* rhombohedral ordered Ge0.75Sn0.25S0.75Se0.25 (R3m): DFT (LDA) (remark: doubtful: it includes the strain energy of another functional's geometry) formation energy -0.34 eV/atom
* Mg3Y3PdSi2 (P-62m): PET-OMat-S (machine-learned potential) elastic constant C44 60.08 GPa, Poisson's ratio (Hill average) 0.227, longitudinal speed of sound in a polycrystal 5.651 km/s, transverse speed of sound in a polycrystal 3.358 km/s, elastic Debye temperature 398.1 K
* B2 NiAl (Pm-3m): DFT-r2SCAN (remark: without LO-TO splitting) highest zone-center phonon 311 cm-1
* orthorhombic InAl2NAs2 (Imm2), -2.25% biaxial strain in the (100) plane: DFT-HSE06 lowest optical phonon at the zone centre (negative if imaginary) 103.1 cm⁻¹